Computed values

DFT-HSE06 predicts that a neutral Cu vacancy (site 3 of 5) in LaCu10In [Pmmm] (24-atom cell, from the pure elements) (remark: doubtful: it includes the strain energy of another functional's geometry) has a formation energy of 0.6 eV.

DFT-r2SCAN predicts that a neutral C interstitial defect in La2ScPt4Ga3 [P-4m2, #115] (relative to the pure elements, supercell of 30 atoms) has a formation energy of 1.1 eV.

SevenNet-0+D3(BJ) (machine-learned potential) gives a neutral Al-on-Ga antisite defect (site 3 of 3) in Ga3Al2BAs6 [P3m1, #156] (relative to the pure elements, supercell of 48 atoms) a formation energy of -0.3 eV.

r2SCAN+SOC gives a neutral Pd vacancy in LaPdGaN [P4/nmm] (32-atom cell, from the pure elements) a formation energy of 2.1 eV.

PET-OMat-S (machine-learned potential) gives a neutral C interstitial defect in SrRh6Ge3Si [P-6m2, #187] (relative to the pure elements, supercell of 33 atoms) a formation energy of 2.0 eV.

DFT-HSE06 predicts that a neutral Rb-on-Fr antisite defect in Fr2RbNbTe4 [I-42m, #121] (relative to the pure elements, supercell of 32 atoms) has a formation energy of 0.0 eV.

DFT-PBEsol predicts that a neutral missing O atom (site 1 of 3) in yavapaiite-type BaZrP2O8 (relative to the pure elements, supercell of 36 atoms) has a formation energy of 4.7 eV.

DFT-r2SCAN gives a neutral Li interstitial defect in ordered In0.75Al0.25N [Pmm2, #25] (relative to the pure elements, supercell of 32 atoms) (remark: doubtful) a formation energy of 0.0 eV.